| Formula | Space group | System | Theory | Remark | Surface energy [J/m2] | measured |
|---|---|---|---|---|---|---|
| Hf2TaC3 | I4/mmm | (001) surface, 6.9 Å film | DFT (PBE) | - | 1.7 | - |
| Fe3Co2 | R-3m | (0001) surface, 12.3 Å film | CHGNet 0.3.0 (machine-learned potential) | - | 1.6 | - |
| ordered CoGe0.5Si0.5(100) | P21, #4 | film 4.5 angstroms in thickness | DFT (PBEsol) | doubtful: it includes the strain energy of another functional's geometry | 1.8 | - |
| CoFe(110) | Pm-3m, #221 | film 7.9 angstroms in thickness | DFT (PBEsol) | - | 2.6 | - |
| CoB (cobalt monoboride) | Pnma, #62 | (001) face, film 7.8 angstroms in thickness | DFT (PBEsol) | - | 3.6 | - |
| anatase-type tin dioxide(001) | - | film 15.6 angstroms in thickness | LAK | doubtful: it includes the strain energy of another functional's geometry | 1.7 | - |
| hcp copper(0001) | - | film 10.3 angstroms in thickness | EAM (force field) | - | 1.2 | Cu (Fm-3m): mean surface energy = 1.7 J/m² (solid-vapor) |
| Al5P3Sb2 | R3m | (11-20) surface, 6.1 Å film | DFT (PBE) | - | 0.6 | - |
| fcc titanium(001) | - | film 10.3 angstroms in thickness | MEAM (force field) | - | 2.2 | Ti (phase not stated): mean surface energy = 1.69 J/m² (at the melting point) |
| AgCu(11-20) | R-3m, #166 | film 6.9 angstroms in thickness | WC | doubtful: it includes the strain energy of another functional's geometry | 1.5 | - |
| B2NP(11-20) | R3m, #160 | film 8.7 angstroms in thickness | DFT (PBE) | - | 0.4 | - |
| theta-alumina(001) | C2/m, #12 | film 10.9 angstroms in thickness | rigid-ion Morse (force field) | - | 2.4 | Al2O3 (phase not stated): mean surface energy = 0.905 J/m² (polycrystal) |
| InGa2As3(100) | I-4m2, #119 | film 4.2 angstroms in thickness | RPBE | doubtful: it includes the strain energy of another functional's geometry | 0.3 | - |
| InGaS3(010) | Cc, #9 | film 10.0 angstroms in thickness | DFT (PBEsol) | - | 0.6 | - |
| B2 NiMn | Pm-3m | (110) surface, 8.1 Å film | DFT (PBEsol) | - | 2.0 | - |
| ReFe3(10-10) | P63/mmc, #194 | film 8.7 angstroms in thickness | PET-OMat-S (machine-learned potential) | - | 3.1 | - |
| w-BN | P63mc | (11-20) surface, 7.6 Å film | DFT (PBEsol) | - | 2.5 | - |
| wolframite InTaO4 | P2/c | (010) surface, 17.4 Å film | DFT (PBEsol) | - | 0.9 | - |
| beta-germanium nitride(0001) | P63/m, #176 | film 4.6 angstroms in thickness | PET-MAD-S 1.6 (machine-learned potential) | - | 2.3 | - |
| bcc tantalum(001) | - | film 10.0 angstroms in thickness | SevenNet-0 (machine-learned potential) | - | 2.7 | Ta (Im-3m): mean surface energy = 2.5 J/m² (at the melting point) |
| ZnInAlS4(11-20) | R3m, #160 | film 5.9 angstroms in thickness | DFT (PBE) | - | 0.3 | - |
| NiPt | R-3m | (11-20) surface, 8.0 Å film | CHGNet 0.3.0 (machine-learned potential) | - | 1.5 | - |
| ferroelectric lithium niobate(11-20) | - | film 7.8 angstroms in thickness | PET-OMAD-S+D3(BJ) (machine-learned potential) | - | 1.6 | - |
| TiWC(11-20) | P3m1, #156 | film 6.0 angstroms in thickness | DFT (PBE) | doubtful: it includes the strain energy of another functional's geometry | 3.4 | - |
| CaAl2Si2 | P-3m1 | (11-20) surface, 6.2 Å film | PBE+D4 | doubtful: it includes the strain energy of another functional's geometry | 1.1 | - |
| MgCdHgTe3(010) | Imm2, #44 | film 4.6 angstroms in thickness | PET-OMAD-S (machine-learned potential) | - | 0.2 | - |
| tetragonal BaCu2S2(100) | - | film 3.9 angstroms in thickness | PET-MAD-S 1.6 (machine-learned potential) | - | 0.6 | - |
| B20 AuBe(001) | - | film 11.6 angstroms in thickness | DFT-LDA | doubtful: it includes the strain energy of another functional's geometry | 1.5 | - |
| NiO (nickel oxide) | Fm-3m, #225 | (110) face, film 5.7 angstroms in thickness | DFT-LDA | doubtful | 1.3 | - |
| ZrVMnOs(110) | F-43m, #216 | film 8.8 angstroms in thickness | SevenNet-0 (machine-learned potential) | - | 1.6 | - |
| Au6Ag(001) | C2/m, #12 | film 12.7 angstroms in thickness | PBE+D3 | doubtful: it includes the strain energy of another functional's geometry | 1.7 | - |
| inverse Heusler Mn2CoAl(110) | F-43m, #216 | film 6.0 angstroms in thickness | SCAN | doubtful: it includes the strain energy of another functional's geometry | 1.9 | - |